First-principles data

Compound; Symmetry; Case; Theory; Result
ordered Ga0.5Al0.5BN2; Amm2; +0.8% (001) biaxial strain; OFR2; "strain energy Es 1.379 meV atom⁻¹; ⟨σ∥⟩ (tension positive) 3.647 GPa"
ordered Ga1.5Al0.5NP; Cm; [010] axis strained uniaxially by -0.75%; AM05; "strain energy Es 0.487 meV atom⁻¹; axial stress under uniaxial loading (tensile positive) -1.310 GPa"
CsSrCO3F; P-6m2; +1.5% (11-20) biaxial strain, out-of-plane dimension fixed; r2SCAN+D3(BJ)-ATM; "strain energy Es 2.730 meV atom⁻¹; ⟨σ∥⟩ (tension positive) 1.602 GPa"
Ba2Br5; Ibam; -1.5% biaxial strain in the (001) plane; rev-vdW-DF2; "strain energy Es 2.729 meV atom⁻¹; ⟨σ∥⟩ (tension positive) -0.901 GPa"